First-principles data

We ran r²SCAN on wurtzite-structure AlN containing 12.5 at.% zinc and 12.5 at.% tin relative to total cations (stress-free, one quasi-random Al36Zn6Sn6N48 cell) (remark: the same calculation in r2SCAN+rVV10 missed its lab check) and found that its optical permittivity perpendicular to c is 4.76 and its optical permittivity along c is 5.02.